| formula | space group | system | functional | remark | result | measured |
|---|---|---|---|---|---|---|
| ZnHgMgTe$_{3}$ | #8 | - | GGA-PBEsol | - | K$_{0}$ 42 GPa | - |
| Sn$_{3}$Ge$_{2}$C | #119 | uniaxially strained by +2% along [001], zero transverse strain | HSE12s | - | average DOS within approximately ±0.2 eV of the Fermi level 0.068 states/eV per atom; strain-induced change in total energy 3.563 meV per atom; σ$_{uniaxial}$ (tensile > 0) 2.297 GPa | - |
| Zn2GeO4 | I-42m | - | r²SCAN+D3(BJ)-ATM | - | calculated smallest direct gap 2.730 eV | Zn2GeO4 (R-3): band gap = 4.68 eV |
| TiNb2RuN2 | Imm2 | - | SevenNet-0 (machine-learned potential) | - | K$_{0}$ 221 GPa | - |
| Au$_{2}$Sr$_{2}$AsPO$_{8}$ | #38 | - | PBEsol+D3(BJ) | - | volume per atom 14.3 Å³/atom | - |
| Cs3Rb2AgSb2 | R-3m | - | GGA-PBEsol | - | volume per atom 41.9 Å³/atom | - |
| SrYZn4 | Immm | - | r²SCAN | without LO-TO splitting | highest-frequency Γ mode without LO–TO splitting 182 cm-1 | - |
| TiZrB2 | Amm2 | - | OFR2 | - | formation energy -0.75 eV per atom | - |